r²SCAN+rVV10 gives RbCmPo2 (No. 166) an effective mass of holes in the a–b plane of 0.39 m₀ and a hole effective mass along c of 2.4 m₀. r²SCAN+rVV10 gives CuAu-I-type GaSb0.5As0.5 an energy separation ΔE to the next valence band of 0.00 eV. r²SCAN+rVV10 predicts that Bi2SbS4Cl (No. 12) has an electron mass parallel to the b-axis of 0.13 m₀, a me* at 4° from a of 0.15 m₀ and an electron m* at 4° relative to the a–b plane normal of 0.29 m₀. r2SCAN gives CaVAsO6 (No. 163) an energy separation ΔE to the next valence band of 0.00 eV.